Simulation summary

- amorphous In-Ga-Zn-O (In:Ga:Zn = 2:1:2), O atom (bonded to 3 In and 1 Zn; 2.92 Å from the defect) at an O vacancy (charge 0; the missing O was bonded to 2 In and 1 Zn; nearest metals In at 1.7 Å, In at 1.9 Å, Zn at 2.0 Å, Zn at 2.9 Å and Ga at 3.6 Å): r2SCAN (remark: not checked against measurements; a learned potential made the glass; with the core hole its sign may differ) initial-state contribution to the O 1s binding energy shift from the average over O atoms in the defect-free film 0.13 eV, initial-state oxygen 1s core-electron binding energy minus that of the same atom without the defect -0.02 eV
- amorphous In-Ga-Zn-O (In:Ga:Zn = 3:1:1), O atom (bonded to 3 In; 2.84 Å from the defect) at an O vacancy (charge 0; the missing O was bonded to 4 In; nearest metals In at 1.9 Å, In at 2.3 Å, In at 2.6 Å, In at 2.6 Å and In at 2.8 Å): r2SCAN (remark: not checked against measurements; a learned potential made the glass; it may ionize in a larger cell; with the core hole its sign may differ) initial-state contribution to the O 1s binding energy shift from the average over O atoms in the defect-free film -0.66 eV, initial-state oxygen 1s core-electron binding energy minus that of the same atom without the defect 0.26 eV
- amorphous indium-gallium oxide (1:2 In:Ga), O atom (bonded to 3 In and 1 Ga; 2.88 Å from the defect) at an O vacancy (charge +2; the missing O was bonded to 2 Ga; nearest metals Ga at 2.2 Å, Ga at 2.7 Å, Ga at 2.9 Å, In at 3.4 Å and In at 3.5 Å): r2SCAN (remark: not checked against measurements; a learned potential made the glass; without the cell's charged background, about 0.2 eV higher per unit of positive charge; with the core hole its sign may differ) initial-state contribution to the O 1s binding energy shift from the average over O atoms in the defect-free film 0.66 eV, initial-state oxygen 1s core-electron binding energy minus that of the same atom without the defect 0.08 eV
- amorphous indium-zinc oxide (1:3 In:Zn), O atom (bonded to 3 Zn; 3.12 Å from the defect) at interstitial H (charge -1; as a hydroxyl; nearest metals In at 2.5 Å, Zn at 2.5 Å, Zn at 2.6 Å, Zn at 2.6 Å and Zn at 2.7 Å): r2SCAN (remark: not checked against measurements; a learned potential made the glass; it may ionize in a larger cell; metals trap two of the electrons, and in HSE06 such forms are almost never as stable as charge +1; includes a lasting rearrangement of the glass; without the cell's charged background, about 0.2 eV higher per unit of positive charge; with the core hole its sign may differ) initial-state contribution to the O 1s binding energy shift from the average over O atoms in the defect-free film -0.30 eV, initial-state oxygen 1s core-electron binding energy minus that of the same atom without the defect -0.17 eV
- amorphous In-Ga-Zn-O (In:Ga:Zn = 1:1:2), O atom (bonded to 3 In and 1 Zn; 3.50 Å from the defect) at an O vacancy with one H 4.8 Å away (charge -1; as H on metal; the missing O was bonded to 1 In and 2 Zn; the metals nearest to the vacant site are In at 1.4 Å, Zn at 2.0 Å, Zn at 2.5 Å, Zn at 3.1 Å and Zn at 3.3 Å): r2SCAN (remark: not checked against measurements; a learned potential made the glass; metals trap two of the electrons, and in HSE06 such forms are almost never as stable as charge +1; without the cell's charged background, about 0.2 eV higher per unit of positive charge; with the core hole its sign may differ) initial-state contribution to the O 1s binding energy shift from the average over O atoms in the defect-free film -0.34 eV, initial-state oxygen 1s core-electron binding energy minus that of the same atom without the defect 0.09 eV
- amorphous In-Ga-Zn-O (In:Ga:Zn = 3:2:1), O atom (bonded to 1 In and 2 Ga; 2.54 Å from the defect) at an O vacancy (charge 0; the missing O was bonded to 1 In, 1 Ga and 1 Zn; nearest metals Zn at 2.1 Å, In at 2.3 Å, Ga at 2.5 Å, Ga at 2.6 Å and Zn at 3.2 Å): r2SCAN (remark: not checked against measurements; a learned potential made the glass; with the core hole its sign may differ) initial-state contribution to the O 1s binding energy shift from the average over O atoms in the defect-free film 0.78 eV, initial-state oxygen 1s core-electron binding energy minus that of the same atom without the defect 0.15 eV
- non-crystalline Ga2O3, O atom (bonded to 3 Ga; 3.19 Å from the defect) at interstitial H (charge +1; as a hydroxyl; nearest metals Ga at 2.4 Å, Ga at 2.4 Å, Ga at 2.5 Å, Ga at 2.5 Å and Ga at 2.6 Å): r2SCAN (remark: not checked against measurements; a learned potential made the glass; without the cell's charged background, about 0.2 eV higher per unit of positive charge; with the core hole its sign may differ) initial-state contribution to the O 1s binding energy shift from the average over O atoms in the defect-free film -0.41 eV, initial-state oxygen 1s core-electron binding energy minus that of the same atom without the defect 0.41 eV
- amorphous gallium-zinc oxide (1:1 Ga:Zn), O atom (bonded to 2 Ga and 1 Zn; to 2 Ga and 2 Zn without the defect; 1.68 Å from the defect) at an O vacancy holding one H (charge -1; as H on metal; the missing O was bonded to 1 Ga and 2 Zn; nearest metals Zn at 1.5 Å, Zn at 2.1 Å, Ga at 2.7 Å, Ga at 2.9 Å and Ga at 3.4 Å): r2SCAN (remark: not checked against measurements; a learned potential made the glass; metals trap two of the electrons; without the cell's charged background, about 0.2 eV higher per unit of positive charge; with the core hole its sign may differ) initial-state contribution to the O 1s binding energy shift from the average over O atoms in the defect-free film -0.35 eV, initial-state oxygen 1s core-electron binding energy minus that of the same atom without the defect -0.45 eV
- amorphous In-Zn oxide (In:Zn = 1:2), O atom (bonded to 1 In and 3 Zn; 2.92 Å from the defect) at an O vacancy holding two H (charge +2; as one H on metal and a hydroxyl; the missing O was bonded to 2 In and 2 Zn; nearest metals Zn at 1.9 Å, In at 2.4 Å, Zn at 2.7 Å, In at 2.7 Å and Zn at 3.1 Å): r2SCAN (remark: not checked against measurements; a learned potential made the glass; without the cell's charged background, about 0.2 eV higher per unit of positive charge; with the core hole its sign may differ) initial-state contribution to the O 1s binding energy shift from the average over O atoms in the defect-free film 0.23 eV, initial-state oxygen 1s core-electron binding energy minus that of the same atom without the defect 0.24 eV
- amorphous gallium-zinc oxide (2:1 Ga:Zn), O atom (bonded to 3 Ga and 1 Zn; 3.79 Å from the defect) at interstitial H (charge -1; as H on metal; nearest metals Ga at 1.7 Å, Ga at 1.8 Å, Zn at 2.7 Å, Zn at 3.0 Å and Ga at 3.1 Å): r2SCAN (remark: not checked against measurements; a learned potential made the glass; usually not the lowest form at this charge; without the cell's charged background, about 0.2 eV higher per unit of positive charge; with the core hole its sign may differ) initial-state contribution to the O 1s binding energy shift from the average over O atoms in the defect-free film 0.04 eV, initial-state oxygen 1s core-electron binding energy minus that of the same atom without the defect -0.21 eV
- amorphous In-Zn oxide (In:Zn = 5:1), O atom (bonded to 3 In and 1 Zn; to 3 In without the defect; 2.89 Å from the defect) at interstitial H (charge -1; as a hydroxyl; nearest metals In at 2.7 Å, In at 2.7 Å, In at 2.9 Å, In at 3.3 Å and In at 3.3 Å): r2SCAN (remark: not checked against measurements; a learned potential made the glass; metals trap two of the electrons, and in HSE06 such forms are almost never as stable as charge +1; includes a lasting rearrangement of the glass; without the cell's charged background, about 0.2 eV higher per unit of positive charge; with the core hole its sign may differ) initial-state contribution to the O 1s binding energy shift from the average over O atoms in the defect-free film 0.06 eV, initial-state oxygen 1s core-electron binding energy minus that of the same atom without the defect 0.51 eV
- amorphous In-Ga-Zn-O (In:Ga:Zn = 2:3:1), O atom (bonded to 1 In, 1 Ga and 1 Zn; 3.49 Å from the defect) at interstitial H (charge -1; as H on metal; nearest metals Ga at 1.6 Å, Ga at 2.3 Å, Ga at 2.5 Å, Ga at 2.7 Å and Ga at 3.0 Å): r2SCAN (remark: not checked against measurements; a learned potential made the glass; usually not the lowest form at this charge; without the cell's charged background, about 0.2 eV higher per unit of positive charge; with the core hole its sign may differ) initial-state contribution to the O 1s binding energy shift from the average over O atoms in the defect-free film -0.77 eV, initial-state oxygen 1s core-electron binding energy minus that of the same atom without the defect 0.02 eV
- amorphous indium-zinc oxide (2:1 In:Zn), O atom (bonded to 4 In; 3.82 Å from the defect) at interstitial H (charge +1; as a hydroxyl; nearest metals Zn at 2.4 Å, In at 2.6 Å, In at 2.7 Å, In at 2.7 Å and Zn at 3.0 Å): r2SCAN (remark: not checked against measurements; a learned potential made the glass; includes a lasting rearrangement of the glass; without the cell's charged background, about 0.2 eV higher per unit of positive charge; with the core hole its sign may differ) initial-state contribution to the O 1s binding energy shift from the average over O atoms in the defect-free film 0.33 eV, initial-state oxygen 1s core-electron binding energy minus that of the same atom without the defect 0.09 eV
- amorphous InGaZnO4, O atom (bonded to 2 In and 1 Zn; 2.73 Å from the defect) at an O vacancy holding one H (charge -1; as H on metal; the missing O was bonded to 1 Ga and 3 Zn; nearest metals Zn at 1.6 Å, Zn at 1.8 Å, Ga at 1.9 Å, Zn at 2.0 Å and In at 3.4 Å): r2SCAN (remark: not checked against measurements; a learned potential made the glass; metals trap two of the electrons, and in HSE06 such forms are almost never as stable as charge +1; without the cell's charged background, about 0.2 eV higher per unit of positive charge; with the core hole its sign may differ) initial-state contribution to the O 1s binding energy shift from the average over O atoms in the defect-free film -0.51 eV, initial-state oxygen 1s core-electron binding energy minus that of the same atom without the defect -0.16 eV
- non-crystalline In2O3, O atom (bonded to 3 In; 3.48 Å from the defect) at interstitial H (charge -1; as a hydroxyl; nearest metals In at 2.5 Å, In at 2.6 Å, In at 2.8 Å, In at 2.8 Å and In at 3.0 Å): r2SCAN (remark: not checked against measurements; a learned potential made the glass; it may ionize in a larger cell; metals trap two of the electrons, and in HSE06 such forms are almost never as stable as charge +1; includes a lasting rearrangement of the glass; without the cell's charged background, about 0.2 eV higher per unit of positive charge; with the core hole its sign may differ) initial-state contribution to the O 1s binding energy shift from the average over O atoms in the defect-free film -0.18 eV, initial-state oxygen 1s core-electron binding energy minus that of the same atom without the defect 0.22 eV
- amorphous In-Ga-Zn-O (In:Ga:Zn = 1:1:4), O atom (bonded to 4 Zn; 3.97 Å from the defect) at an O vacancy with one H 3.6 Å away (charge -1; as H on metal; the missing O was bonded to 2 In and 2 Zn; the metals nearest to the vacant site are In at 1.8 Å, In at 2.1 Å, Zn at 2.3 Å, Zn at 2.4 Å and In at 3.5 Å): r2SCAN (remark: not checked against measurements; a learned potential made the glass; it may ionize in a larger cell; metals trap two of the electrons, and in HSE06 such forms are almost never as stable as charge +1; without the cell's charged background, about 0.2 eV higher per unit of positive charge; with the core hole its sign may differ) initial-state contribution to the O 1s binding energy shift from the average over O atoms in the defect-free film 0.05 eV, initial-state oxygen 1s core-electron binding energy minus that of the same atom without the defect -0.01 eV
- amorphous indium-gallium oxide (2:1 In:Ga), O atom (bonded to 3 In; 2.82 Å from the defect) at an O vacancy (charge 0; the missing O was bonded to 2 In and 1 Ga; nearest metals In at 1.7 Å, Ga at 1.9 Å, In at 2.4 Å, In at 3.4 Å and In at 3.4 Å): r2SCAN (remark: not checked against measurements; a learned potential made the glass; it may ionize in a larger cell; with the core hole its sign may differ) initial-state contribution to the O 1s binding energy shift from the average over O atoms in the defect-free film -0.67 eV, initial-state oxygen 1s core-electron binding energy minus that of the same atom without the defect -0.04 eV
- amorphous In-Ga-Zn-O (In:Ga:Zn = 1:4:1), O atom (bonded to 1 In, 2 Ga and 1 Zn; 2.69 Å from the defect) at an O vacancy holding two H (charge 0; as two H on metals; the missing O was bonded to 3 Ga and 1 Zn; nearest metals Ga at 1.7 Å, Ga at 2.0 Å, Ga at 2.4 Å, Zn at 2.7 Å and Ga at 3.5 Å): r2SCAN (remark: not checked against measurements; a learned potential made the glass; with the core hole its sign may differ) initial-state contribution to the O 1s binding energy shift from the average over O atoms in the defect-free film 0.07 eV, initial-state oxygen 1s core-electron binding energy minus that of the same atom without the defect -0.04 eV
- amorphous In-Ga-Zn-O (In:Ga:Zn = 4:1:1), O atom (bonded to 3 In; 3.69 Å from the defect) at an O vacancy with one H 4.1 Å away (charge -1; as H on metal; the missing O was bonded to 3 In and 1 Ga; the metals nearest to the vacant site are In at 1.6 Å, In at 1.7 Å, In at 2.5 Å, In at 3.3 Å and In at 3.4 Å): r2SCAN (remark: not checked against measurements; a learned potential made the glass; it may ionize in a larger cell; metals trap two of the electrons, and in HSE06 such forms are almost never as stable as charge +1; without the cell's charged background, about 0.2 eV higher per unit of positive charge; with the core hole its sign may differ) initial-state contribution to the O 1s binding energy shift from the average over O atoms in the defect-free film -0.65 eV, initial-state oxygen 1s core-electron binding energy minus that of the same atom without the defect -0.22 eV
- amorphous In-Ga-Zn-O (In:Ga:Zn = 2:1:3), O atom (bonded to 1 In and 3 Zn; 3.37 Å from the defect) at an O vacancy (charge +2; the missing O was bonded to 1 In, 1 Ga and 2 Zn; nearest metals Zn at 2.1 Å, Zn at 2.3 Å, In at 2.4 Å, Ga at 2.4 Å and Zn at 3.3 Å): r2SCAN (remark: not checked against measurements; a learned potential made the glass; without the cell's charged background, about 0.2 eV higher per unit of positive charge; with the core hole its sign may differ) initial-state contribution to the O 1s binding energy shift from the average over O atoms in the defect-free film -0.36 eV, initial-state oxygen 1s core-electron binding energy minus that of the same atom without the defect 0.25 eV
- amorphous In-Ga-Zn-O (In:Ga:Zn = 1:3:6), O atom (bonded to 2 Ga and 1 Zn; 3.08 Å from the defect) at an O vacancy (charge +2; the missing O was bonded to 4 Zn; nearest metals Zn at 2.4 Å, Zn at 2.8 Å, Zn at 3.0 Å, Zn at 3.1 Å and Ga at 3.6 Å): r2SCAN (remark: not checked against measurements; a learned potential made the glass; includes a lasting rearrangement of the glass; without the cell's charged background, about 0.2 eV higher per unit of positive charge; with the core hole its sign may differ) initial-state contribution to the O 1s binding energy shift from the average over O atoms in the defect-free film 0.62 eV, initial-state oxygen 1s core-electron binding energy minus that of the same atom without the defect 0.17 eV
- amorphous indium-gallium oxide (3:1 In:Ga), O atom (bonded to 4 In; to 5 In without the defect; 2.55 Å from the defect) at an O vacancy (charge +2; the missing O was bonded to 3 In and 1 Ga; nearest metals In at 2.1 Å, Ga at 2.4 Å, In at 2.5 Å, In at 2.7 Å and Ga at 3.3 Å): r2SCAN (remark: not checked against measurements; a learned potential made the glass; without the cell's charged background, about 0.2 eV higher per unit of positive charge; with the core hole its sign may differ) initial-state contribution to the O 1s binding energy shift from the average over O atoms in the defect-free film 0.12 eV, initial-state oxygen 1s core-electron binding energy minus that of the same atom without the defect 0.15 eV
- amorphous In-Ga-Zn-O (In:Ga:Zn = 1:2:1), O atom (bonded to 2 Ga and 1 Zn; 3.69 Å from the defect) at interstitial H (charge +1; as a hydroxyl; nearest metals Ga at 2.5 Å, Ga at 2.5 Å, Zn at 2.9 Å, In at 3.0 Å and In at 3.9 Å): r2SCAN (remark: not checked against measurements; a learned potential made the glass; without the cell's charged background, about 0.2 eV higher per unit of positive charge; with the core hole its sign may differ) initial-state contribution to the O 1s binding energy shift from the average over O atoms in the defect-free film -0.13 eV, initial-state oxygen 1s core-electron binding energy minus that of the same atom without the defect -0.01 eV
- amorphous Ga-Zn oxide (Ga:Zn = 5:1), O atom (bonded to 3 Ga; 2.63 Å from the defect) at an O vacancy (charge 0; the missing O was bonded to 3 Ga; nearest metals Ga at 1.4 Å, Ga at 1.6 Å, Ga at 2.6 Å, Ga at 3.3 Å and Ga at 3.3 Å): r2SCAN (remark: not checked against measurements; a learned potential made the glass; includes a lasting rearrangement of the glass; with the core hole its sign may differ) initial-state contribution to the O 1s binding energy shift from the average over O atoms in the defect-free film 0.15 eV, initial-state oxygen 1s core-electron binding energy minus that of the same atom without the defect 0.17 eV